When cleavage of the In-O bond of an In(OH)2(H2O)-OGa(OH)2(H2O) model cluster (oxide of In, Ga, Zn or Sn, e.g. IGZO, ITO) by HCl in water (3 extra explicit H2O, [preassociated etchant] = 1 M, via initial coordination of the entering group to the metal) is calculated with ωB97M-V/SMD//B3LYP-D4 (remark: this method missed its lab check; the change with temperature is unreliable; the metal has fewer neighbors than in many solids, so may react far more easily than its film; the metal may hold too few waters; ωB97M-V's barriers on metals are below measured ones; forms with a further bridge, which can be much lower, were left out), the Gibbs free energy of activation ΔG‡ at 80 °C for the greatest climb from the reactants or any previously reached minimum is 37.9 kJ/mol and the common logarithm of the transition-state theory (TST) rate per bond per second with 1 molar pre-associated etchant at 80 °C is 7.3.

When aqueous-phase H2O2 oxidation of the Ge-H bond in the Ge(GeH3)(OH)2-H cluster model of Ge (stepwise oxidation mechanism, 3 additional explicit waters, etchant concentration 1 mol/L) is calculated with ωB97M-V/SMD//B3LYP-D4 (remark: this method missed its lab check; the change with temperature is unreliable; ωB97M-V's barriers for Ge and SiGe are far above those from measured etch rates), the Gibbs free energy of activation ΔG‡ at 80 °C for the greatest climb from the reactants or any previously reached minimum is 156.7 kJ/mol and the base-10 logarithm of the per-bond Eyring rate in s⁻¹ at 80 °C and an etchant concentration of 1 mol L⁻¹ is -10.3.

When Si–O bond cleavage in water of the SiON model cluster Si(NH2)3–OSiH3 by HF2⁻ accompanied by NH4⁺ (associative route in 1 M pre-associated etchant with 3 extra explicit solvent waters) is calculated with ωB97M-V/SMD//B3LYP-D4 (remark: this method missed its lab check; the change with temperature is unreliable; probably overstates the barrier, as another protonated group would leave first), the overall free-energy barrier ΔG‡ (80 °C, largest climb from the reactants or any earlier minimum, even an off-pathway one) is 95.3 kJ/mol and the common logarithm of the transition-state theory (TST) rate per bond per second with 1 molar pre-associated etchant at 80 °C is -1.2.

When the hydrolytic scission of the Si–O linkage of Si(NH2)(OH)2-OSiH3, a molecular model of silicon oxynitride, facilitated by NH3 in aqueous medium (associative pathway, 3 additional explicit waters, etchant concentration 1 mol/L) is calculated with ωB97M-V/SMD//B3LYP-D4 (remark: this method missed its lab check; the change with temperature is unreliable; probably overstates the barrier, as another protonated group would leave first), the overall free-energy barrier ΔG‡ (80 °C, largest climb from the reactants or any earlier minimum, even an off-pathway one) is 70.3 kJ/mol and the base-10 logarithm of the per-bond Eyring rate in s⁻¹ at 80 °C and an etchant concentration of 1 mol L⁻¹ is 2.5.